Within DD-r2SCAN, Rh on a lattice site in diamond (carbon) (net magnetization 1 μB (q = 0), 0 μB (q = -1)) (remark: the spin is unsure) is found to have a ΔQ (0/-1) of 2.21 amu^½ Å and a ΔR_max between charge states 0 and -1 of 0.19 Å.
S on O's site next to a vacancy of O in beta-Ga2O3 (C2/m) (on the O site with 3 Ga neighbours at a mean 1.91 Å and the O site with 4 Ga neighbours at a mean 2.01 Å, net spin 1 μB at charge +3 and 0 μB at charge +2) was studied in r2SCAN (remark: one charge is never the lowest (negative U); the same atoms are lower as another defect; the pair isn't bound at some charges; one charge would lose its carrier to a band), where its ΔQ (+3/+2) equals 2.43 amu^½ Å and its ΔR_max between charge states +3 and +2 equals 0.25 Å.